Q: What does PBE0-D3(BJ)/SMD//B3LYP-D4 give for H3PO4-induced splitting of Y(OH)F(H2O)-OY(OH)2(H2O) (Y2O3 model cluster) at its Y–O bond under aqueous conditions (3 further explicit waters, etchant at 1 mol/L, a path on which the metal first binds the new group) (remark: this method missed its lab check; the vibrations don't confirm a saddle; includes the metal's uptake of water; the metal may hold too few waters; forms with a further bridge, which can be much lower, were left out)?
A: The ΔG(TS4) vs. separated reactants (Y–O cleavage, 25 °C) is -121.0 kJ/mol.